First-principles data

Calculations on an In atom (bonded to 5 O; 3.85 Å from the defect) at interstitial H (charge -1; as H on metal; nearest metals In at 1.8 Å, In at 2.2 Å, In at 2.5 Å, Ga at 3.0 Å and Ga at 3.2 Å) in amorphous In-Ga-O with In:Ga = 1:1 with r2SCAN (remark: not checked against measurements; a learned potential made the glass; usually not the lowest form at this charge; without the cell's charged background, about 0.2 eV higher per unit of positive charge; with the core hole its sign may differ) yield an initial-state In 1s binding-energy shift (relative to its element's mean in the defect-free film) of -0.26 eV and an initial-state In 1s binding-energy shift (relative to the same atom without the defect) of -0.11 eV.

Calculations on an In atom (bonded to 5 O; to 6 O without the defect; 2.23 Å from the defect) at an O vacancy (charge +2; the missing O was bonded to 3 In; nearest metals In at 1.9 Å, In at 2.2 Å, In at 2.5 Å, In at 3.0 Å and In at 3.2 Å) in amorphous In-Zn-O with In:Zn = 2:1 with r2SCAN (remark: not checked against measurements; a learned potential made the glass; without the cell's charged background, about 0.2 eV higher per unit of positive charge; with the core hole its sign may differ) yield an initial-state In 1s binding-energy shift (relative to its element's mean in the defect-free film) of 0.20 eV and an initial-state In 1s binding-energy shift (relative to the same atom without the defect) of 0.29 eV.

Calculations on an In atom (bonded to 5 O; 3.90 Å from the defect) at an O vacancy holding one H (charge +1; as H on metal; the missing O was bonded to 2 In and 2 Zn; nearest metals Zn at 1.9 Å, In at 2.2 Å, In at 2.3 Å, Zn at 2.7 Å and In at 3.8 Å) in amorphous In-Zn oxide (In:Zn = 5:1) with r2SCAN (remark: not checked against measurements; a learned potential made the glass; without the cell's charged background, about 0.2 eV higher per unit of positive charge; with the core hole its sign may differ) yield an initial-state In 1s binding-energy shift (relative to its element's mean in the defect-free film) of 0.12 eV and an initial-state In 1s binding-energy shift (relative to the same atom without the defect) of -0.01 eV.

With r2SCAN, we obtain for an In atom (bonded to 6 O; 3.98 Å from the defect) at an O vacancy holding one H (charge +1; as H on metal; the missing O was bonded to 1 In, 1 Ga and 2 Zn; nearest metals Ga at 1.9 Å, Zn at 2.3 Å, In at 2.5 Å, Zn at 2.6 Å and Ga at 3.2 Å) in amorphous In-Ga-Zn oxide (In:Ga:Zn = 3:2:1) (remark: not checked against measurements; a learned potential made the glass; includes a lasting rearrangement of the glass; without the cell's charged background, about 0.2 eV higher per unit of positive charge; with the core hole its sign may differ) an initial-state In 1s binding-energy shift (relative to its element's mean in the defect-free film) of -0.03 eV and an initial-state In 1s binding-energy shift (relative to the same atom without the defect) of -0.36 eV.

With r2SCAN, we obtain for an In atom (bonded to 6 O; 2.68 Å from the defect) at interstitial H (charge -1; as a hydroxyl; nearest metals In at 2.5 Å, In at 2.7 Å, In at 2.7 Å, In at 2.7 Å and In at 2.8 Å) in amorphous In-Ga-O with In:Ga = 2:1 (remark: not checked against measurements; a learned potential made the glass; metals trap two of the electrons, and in HSE06 such forms are almost never as stable as charge +1; includes a lasting rearrangement of the glass; without the cell's charged background, about 0.2 eV higher per unit of positive charge; with the core hole its sign may differ) an initial-state In 1s binding-energy shift (relative to its element's mean in the defect-free film) of 0.32 eV and an initial-state In 1s binding-energy shift (relative to the same atom without the defect) of 0.25 eV.

With r2SCAN, we obtain for an In atom (with a share of the trapped electrons; neighbours O at 2.10, 2.13, 2.21 and 2.36 Å; nearest metal In at 2.86 Å; 2.94 Å from the defect) at interstitial H (charge -1; as a hydroxyl; nearest metals In at 2.6 Å, Zn at 2.6 Å, Zn at 2.6 Å, In at 2.7 Å and In at 2.8 Å) in amorphous indium gallium zinc oxide with an atomic ratio of In:Ga:Zn = 2:1:2 (remark: not checked against measurements; a learned potential made the glass; it may ionize in a larger cell; metals trap two of the electrons, and in HSE06 such forms are almost never as stable as charge +1; without the cell's charged background, about 0.2 eV higher per unit of positive charge; with the core hole its sign may differ) an initial-state In 1s binding-energy shift (relative to its element's mean in the defect-free film) of 0.13 eV and an initial-state In 1s binding-energy shift (relative to the same atom without the defect) of -0.28 eV.

Calculations on an In atom (bonded to 5 O; 3.06 Å from the defect) at an O vacancy with one H 2.6 Å away (charge -1; as H on metal; the missing O was bonded to 4 In; the metals nearest to the vacant site are In at 1.8 Å, In at 2.1 Å, In at 2.3 Å, In at 3.0 Å and In at 3.9 Å) in amorphous In2O3 with r2SCAN (remark: not checked against measurements; a learned potential made the glass; it may ionize in a larger cell; metals trap two of the electrons, and in HSE06 such forms are almost never as stable as charge +1; without the cell's charged background, about 0.2 eV higher per unit of positive charge; with the core hole its sign may differ) yield an initial-state In 1s binding-energy shift (relative to its element's mean in the defect-free film) of 0.18 eV and an initial-state In 1s binding-energy shift (relative to the same atom without the defect) of -0.05 eV.

Calculations on an In atom (bonded to 5 O; to 6 O without the defect; 2.24 Å from the defect) at an O vacancy holding one H (charge -1; as H on metal; the missing O was bonded to 4 In; nearest metals In at 1.7 Å, In at 2.3 Å, In at 2.4 Å, In at 2.7 Å and In at 3.2 Å) in amorphous In-Ga-O with In:Ga = 3:1 with r2SCAN (remark: not checked against measurements; a learned potential made the glass; it may ionize in a larger cell; metals trap two of the electrons, and in HSE06 such forms are almost never as stable as charge +1; without the cell's charged background, about 0.2 eV higher per unit of positive charge; with the core hole its sign may differ) yield an initial-state In 1s binding-energy shift (relative to its element's mean in the defect-free film) of -0.35 eV and an initial-state In 1s binding-energy shift (relative to the same atom without the defect) of 0.23 eV.